First-principles data

## InP (F-43m), interstitial F at the In core of the 90° Shockley partial, Burgers vector 1/6⟨112⟩, line along ⟨110⟩, glide plane (111), core structure: glide set, with the double-period reconstruction, one defect per 16.7 Å of line
HSE06 on r2SCAN geometries results
remark: the same calculation in r2SCAN missed its lab check in Si; includes the potential of a charged line, which depends on the cell
binding energy to the dislocation, positive if they attract, Fermi level 64% of the way up the gap, charge +1 at the core and -1 in the bulk: 1.50 eV
segregation energy to the dislocation for charge state +1, sign chosen so that positive means attraction: 2.47 eV